Computed values

With r²SCAN, we obtain for InVSe<sub>4</sub> in P2<sub>1</sub>/c (ferromagnetic) (remark: doubtful: it includes the strain energy of another functional's geometry) a formation energy of -0.58 eV per atom.

Calculations on NaHTa<sub>2</sub>O<sub>6</sub> in R3 with vdW-DF (remark: doubtful: it includes the strain energy of another functional's geometry) yield a formation energy of -2.42 eV per atom.

With GGA-PBE, we obtain for HfZr<sub>3</sub>Mo<sub>2</sub>N<sub>6</sub> in P-3m1 a formation energy of -1.01 eV per atom.

With GGA-PBE, we obtain for In<sub>5</sub>P<sub>4</sub>As in I-4m2 a formation energy of -0.23 eV per atom.

With r²SCAN, we obtain for Ta<sub>3</sub>NbC<sub>2</sub> in P2/m a formation energy of -0.70 eV per atom.

Calculations on Si<sub>5</sub>GeP<sub>8</sub> in Pm with r²SCAN yield a formation energy of 0.01 eV per atom.

Calculations on Ag2FeSiO4 in Pc with PBE+U yield a formation energy of -1.70 eV per atom.

With DFT-LDA, we obtain for GaAsP<sub>2</sub>Se<sub>6</sub> in R3 a formation energy of -0.07 eV per atom.

With GGA-PBE, we obtain for Y2PbZrO6 in R32 (remark: doubtful: it includes the strain energy of another functional's geometry) a formation energy of -2.91 eV per atom.

With DFT-LDA, we obtain for NbO<sub>2</sub> in I4<sub>1</sub>/amd a formation energy of -2.96 eV per atom. Experiment gives NbO2 (I41/a) a formation enthalpy of -794 kJ/mol.

Calculations on Ti5SnN6 in C2/m with revPBE (remark: doubtful: it includes the strain energy of another functional's geometry) yield a formation energy of -0.95 eV per atom.

With RPBE, we obtain for AuCdGe8 in Cmmm a formation energy of 0.21 eV per atom.

Calculations on PbZnS2 in P-6m2 with rev-vdW-DF2 yield a formation energy of -0.51 eV per atom.

With PW91, we obtain for Ta<sub>3</sub>NbO<sub>8</sub> in P2/m (remark: doubtful: it includes the strain energy of another functional's geometry) a formation energy of -2.63 eV per atom.

Calculations on MgPbZn<sub>4</sub>S<sub>6</sub> in R3m with GGA-PBEsol yield a formation energy of -0.76 eV per atom.

With GGA-PBE, we obtain for PrFe<sub>2</sub>Co<sub>2</sub>Ge<sub>2</sub> in Pnnm a formation energy of -0.30 eV per atom.

With MACE-MPA-0+D3(BJ) (machine-learned potential), we obtain for TiGeO<sub>4</sub> in Pmn2<sub>1</sub> a formation energy of -2.55 eV per atom.

With GGA-PBE, we obtain for Sm4MnCd in F-43m a formation energy of -0.04 eV per atom.

Calculations on Nb2Se5 in I4/mmm with AM05 yield a formation energy of -0.25 eV per atom.

Calculations on CdMnSSe in R3m with MACE-MPA-0 (machine-learned potential) (remark: not the ground state) yield a formation energy of -0.47 eV per atom.

With GGA-PBEsol, we obtain for LaPdCdCu in F-43m a formation energy of -0.35 eV per atom.

Calculations on ScBi<sub>2</sub>AlO<sub>6</sub> in R3 with GGA-PBE yield a formation energy of -2.22 eV per atom.

With SevenNet-0 (machine-learned potential), we obtain for InCo<sub>2</sub>Sb in P-6m2 (remark: doubtful: it relaxed to a cell whose proportions differ from the given one's by over 8%) a formation energy of 0.04 eV per atom.

Calculations on Ti<sub>2</sub>SeTe<sub>3</sub> in P3m1 with rev-vdW-DF2 yield a formation energy of -0.72 eV per atom.

Calculations on Ga<sub>2</sub>Al<sub>2</sub>Sb<sub>3</sub>As in Cm with DFT-LDA (remark: doubtful: it includes the strain energy of another functional's geometry) yield a formation energy of -0.17 eV per atom.

Calculations on Cs<sub>4</sub>WSeO<sub>6</sub> in P3 with r²SCAN (remark: doubtful: it includes the strain energy of another functional's geometry) yield a formation energy of -1.77 eV per atom.

Calculations on BiPN2Cl4 in Cm with PET-OMat-S+D3(BJ) (machine-learned potential) yield a formation energy of -0.34 eV per atom.

With GGA-PBE, we obtain for CsSrI<sub>3</sub> in Pm-3m a formation energy of -1.78 eV per atom.

With GGA-PBEsol, we obtain for TaB2 in P63/mmc a formation energy of -0.71 eV per atom. Experimentally, TaB2 (P6/mmm) has a formation enthalpy of -50.2 kcal/mol.

With PBE+D3(BJ), we obtain for Ta<sub>2</sub>Mo<sub>2</sub>S<sub>5</sub>Se<sub>3</sub> in Pm a formation energy of -0.95 eV per atom.

With GGA-PBE, we obtain for LaAgTi2O6 in P4/mmm a formation energy of -2.71 eV per atom.

With TPSS, we obtain for IrHf<sub>2</sub>VO<sub>8</sub> in Cmm2 (remark: doubtful: it includes the strain energy of another functional's geometry) a formation energy of -2.51 eV per atom.